Simulation summary

cubic Cu1 Pt1 (space group No. 221) | LAK | density of states within about 0.2 eV of the Fermi level: 1.225 states/eV per atom | mean Fermi velocity: 2.998 10⁵ m/s
rhombohedral Mo1 Ta2 V3 (space group No. 166) | DFT-LDA | density of states within about 0.2 eV of the Fermi level: 0.625 states/eV per atom